Fe2Co4SiGe3 [Pmm2]
functional: PBEsol
formation energy: -0.27 eV/atom